Simulation summary

single-silanol-terminated (101) surface of α-cristobalite SiO2 with a hydroxyl density of 4.9 nm⁻², etch step (*O)3SiF + HF(g) → (*O)2SiF2 + *OH (HF breaking the Si-O back bond; biaxially strained by -4%), 1.50 nm² cell
functional: r2SCAN+rVV10
calculated thin-slab energy gap before the reaction step, taking surface states into account: 6.83 eV
calculated gap between the highest occupied and lowest unoccupied levels of the thin slab at the TS, including surface states: 6.59 eV
calculated thin-slab band gap including surface states with the products adsorbed: 6.91 eV

Ge(110) with a monolayer of H (one on each outermost Ge atom), etch step (*Ge)(*GeH)2GeF + F2(g) → (*Ge)(*GeH)GeF2 + *GeHF (F2 breaking the Ge-Ge chain bond), 1.36 nm² cell
functional: HSE06-D3(BJ)//r2SCAN+rVV10
remark: its k-points omit Γ, so the gap may be too wide; the molecule's second half may instead land elsewhere or escape
calculated thin-slab band gap including surface states with the products adsorbed: 2.42 eV

Si(100)-(2×1), with one Cl on each dimer atom, etch step (*Si)2(*SiCl)SiCl + HCl(g) → (*Si)(*SiCl)SiCl2 + *SiH (HCl breaking the Si-Si back bond; doped with P; P in place of a subsurface Si, two bonds from the site), 1.18 nm² cell
functional: r2SCAN+rVV10
remark: a state is metallic, and so sensitive to the k-mesh; its k-points omit Γ, so the gap may be too wide
calculated thin-slab energy gap before the reaction step, taking surface states into account: 0.00 eV

β-phase Si3N4 (0001) surface functionalized with chlorine at 6.0 atoms/nm² and NH at 6.0 groups/nm², etch step (*N)2(*NH)SiCl + HF(g) → (*N)2SiClF + *NH2 (HF breaking the Si-N back bond (to *NH)), 1.50 nm² cell
functional: HSE06-D3(BJ)//r2SCAN+rVV10
remark: one edge is a state of the slab's back
calculated thin-slab energy gap before the reaction step, taking surface states into account: 4.97 eV
highest occupied orbital energy of the initial slab on the absolute vacuum scale: -7.06 eV
pre-reaction lowest unoccupied energy level of the slab with respect to vacuum: -2.09 eV